Computed values

When Se_S in a sheet of PSYZn (substitution level 1/8) is calculated with DFT (r2SCAN), the cell parameter a is 4.028 Å, the thickness between the outermost atoms is 9.691 Å, the average distance from the dopant site to its 3 nearest neighbors is 2.739 Å and the relative change in area per atom is 0.243 %.
We ran DFT (r2SCAN) on SrMnGa2Ge (P2/m) and found that its cell parameter a is 4.701 Å, its unit-cell edge length b is 4.726 Å and its length of lattice vector c is 4.725 Å.